H-terminated Si(100)-(2×1) (one H per dimer atom), one impact of a neutral 25 eV Ne atom, incident along the normal, on a line that passes 1.92 Å from Si 1.2 Å below the top and 0.14 Å from Si 2.5 Å below the top, slab at 0 K, depths below the host's highest atom, negative above it | r2SCAN molecular dynamics (remark: one trajectory, not a mean) | projectile d$_{NN}$ (t = 27.1 fs) 1.22 angstrom | projectile d$_{NN}$ (t = 35.1 fs) 1.87 angstrom | projectile d$_{NN}$ (t = 69.8 fs) 2.83 angstrom | projectile d$_{NN}$ (t = 105 fs) 2.49 angstrom | projectile d$_{NN}$ (t = 140.2 fs) 2.59 angstrom | projectile d$_{NN}$ (t = 175.4 fs) 3.14 angstrom